We ran r²SCAN on a 2D sheet of Ga3Hg3Se4Te2 and found that its average DOS within approximately ±0.2 eV of the Fermi level is 0.236 states/eV per atom.